Calculated properties

a free-standing (101) film of 8 cation layers cut from polar orthorhombic (Pca21) HfO2, polar axis c, 1×2 cell, with 1 × (OH⁻ added on the positive face and H⁺ added on the negative face) per 73 Å² cell by r2SCAN+rVV10 (remark: not checked against measurements; includes the effect of the field from its faces' net charge) => excess stress per face along the cell's 5.01 Å edge (positive if tensile) -1.34 N/m, excess stress per face perpendicular to the cell's 5.01 Å edge (positive if tensile) 3.52 N/m, magnitude of the shear excess stress per face along the cell's 5.01 Å edge 0.67 N/m